First-principles data

crystal  space group  functional  remark  total magnetic moment per atom [Bohr magnetons per atom]
Cs$_{2}$ScInBr$_{6}$  I4/m, tetragonal  r2SCAN+rVV10  -  0.00
kotoite-type manganese orthoborate  -  DFT-HSE06  -  0.00
Mg$_{2}$(H$_{2}$PO$_{2}$)$_{3}$(OH)  C2, monoclinic  DFT-PBE  -  0.00
EuAg$_{5}$  P6/mmm, hexagonal  DFT-r2SCAN  -  1.21
barium hexafluorozirconate (BaZrF$_{6}$)  P6$_{3}$/mmc, hexagonal  DFT-PBE  -  0.00
Bi4Co3MnO12  P1  DFT-r2SCAN  -  0.01
TiWB2  Amm2  DFT-r2SCAN  -  0.00
Li$_{7}$Fe$_{6}$O$_{13}$  P1, triclinic  DFT-HSE06  -  0.04
Nd2O2Se  P-3m1  DFT-PBE  4f moments left out  0.00
Cu2SnSiSe4  Ama2  DFT-r2SCAN  -  0.00
chromium nitride (CrN)  P2$_{1}$/m, monoclinic  DFT-r2SCAN  -  0.00
K$_{3}$LaSb$_{2}$  I$\bar{4}$2d, tetragonal  DFT-r2SCAN  -  0.00